Simulation summary

When a F(O)-F(i) pair in monoclinic HfO2 [#14] (charge -1, spin 1/2, on the O site with 3 Hf at a mean 2.08 Å, about C1 symmetry, nucleus: Hf with 7 O at 2.05 to 2.26 Å, 3.42 Å from the atom with the most spin) is calculated with r2SCAN on HSE06 geometries, the Voronoi spin population of the atom is 0.018 electrons.

We ran DD-PBE0 on HSE06 geometries on F(O) in baddeleyite (ZrO2) (charge 0, spin 1/2, on the O site with 3 Zr at a mean 2.09 Å, about C1 symmetry, nucleus: Zr with 7 O at 2.08 to 2.27 Å, 3.25 Å from the atom with the most spin) and found that its Voronoi spin population of the atom is 0.156 electrons.

When dicarbonyl(cyclopentadienyl)(ethyl)ruthenium adsorbed on non-crystalline Al2O3 with 7.2 surface OH groups per square nanometer (surface cell area 1.11 nm²) is calculated with transition-state theory on rev-vdW-DF2//r2SCAN+rVV10 (remark: not checked against measurements; includes a surface proton's move; one patch of a glass that a learned potential made; the slab has a lower form), the Arrhenius activation energy for molecular desorption (250 °C) is 0.70 eV, the log10 of the first-order rate constant for molecular desorption in s⁻¹ at 150 °C is 10.1, the log10 of the first-order rate constant for molecular desorption in s⁻¹ at 250 °C is 11.7 and the log10 of the first-order rate constant for molecular desorption in s⁻¹ at 350 °C is 12.8.

We ran ωB97M-V/SMD//B3LYP-D4 on the aqueous cleavage of the Zn-O bond of Zn(OH)(H2O)2-OSn(OH)3 (a cluster model of an oxide of In, Ga, Zn or Sn, such as IGZO or ITO) by acid hydrolysis with H3O⁺ (3 more waters included explicitly, 1 mol dm⁻³ etchant, proceeds by hydrolysis) (remark: this method missed its lab check; a structure keeps a stray imaginary mode; includes the metal's uptake of water; the metal may hold too few waters; forms with a further bridge, which can be much lower, were left out) and found that its ΔGRC relative to isolated reactants (T = 25 °C) is -130.0 kJ mol⁻¹.